Compound; Case; Theory; Remark; Result
the aqueous cleavage of the Sc-N bond of Sc(OH)2(H2O)-NHSc(OH)2(H2O) (a cluster model of ScN) by water; 3 further explicit waters, in pure water, hydrolysis; ωB97M-V/C-PCM//B3LYP-D4; "this method missed its lab check; includes the metal's uptake of water; the metal may hold too few waters; forms with a further bridge, which can be much lower, were left out"; "ΔG_RC relative to isolated reactants (T = 25 °C) -89.3 kJ/mol; Gibbs energy of the transition state relative to the separated reactants (Sc-N breaks and H transfer, 25 °C) -30.2 kJ/mol; ΔG of the product complex vs. separated reactants (25 °C) -123.5 kJ/mol"
low quartz (silicon(IV) oxide); complex of F substituting for O and a vacancy on the O sublattice, charge state 0, C1 symmetry; r2SCAN; -; "length of the defect's F-Si bond 1.586 Å; net spin magnetic moment 1 μ_B"